DFT results

r²SCAN+rVV10 shifted to the HSE06 gap gives PdSe2O5 in C2/c a threshold energy for direct absorption of 1 per micrometer of 3.45 eV, a computed absorption onset energy minus bandgap of 0.60 eV, a threshold energy for direct absorption of 10 per micrometer of 4.75 eV, a 589 nm absorption coefficient due to k-conserving transitions of 0.00 per μm and an ideal solar cell efficiency η (thickness L = 0.5 μm, direct absorption) of 1.4 %.
r²SCAN shifted to the HSE06 gap predicts that LiScSi2O6 in C2/c has a threshold energy for direct absorption of 1 per micrometer of 7.21 eV, a computed absorption onset energy minus bandgap of 0.13 eV, a threshold energy for direct absorption of 10 per micrometer of 7.39 eV, a 589 nm absorption coefficient due to k-conserving transitions of 0.00 per μm and an ideal solar cell efficiency η (thickness L = 0.5 μm, direct absorption) of 0.0 %.
r²SCAN shifted to the HSE06 gap gives NaLiNpF6 (sodium lithium neptunium fluoride) in P-31c a threshold energy for direct absorption of 1 per micrometer of 4.36 eV, a computed absorption onset energy minus bandgap of 0.16 eV, a threshold energy for direct absorption of 10 per micrometer of 7.96 eV, a 589 nm absorption coefficient due to k-conserving transitions of 0.00 per μm and an ideal solar cell efficiency η (thickness L = 0.5 μm, direct absorption) of 0.0 %.
r²SCAN+rVV10 shifted to the HSE06 gap predicts that AgAlBr3Cl in P1 has a threshold energy for direct absorption of 1 per micrometer of 4.81 eV, a computed absorption onset energy minus bandgap of 0.22 eV, a threshold energy for direct absorption of 10 per micrometer of 5.81 eV, a 589 nm absorption coefficient due to k-conserving transitions of 0.00 per μm and an ideal solar cell efficiency η (thickness L = 0.5 μm, direct absorption) of 0.0 %.